diffusion Monte Carlo on cohesion (with LDA's fixed nodes, against r²SCAN+rVV10) run on SbC2N2F5 (space group Cmcm) finished: ΔE_coh (DMC − DFT) = -0.03 eV atom⁻¹
r²SCAN run on Li3 Ni2 Sc1 (space group P6/mmm, no. 191) finished: net magnetic moment μ = 0.00 μB per atom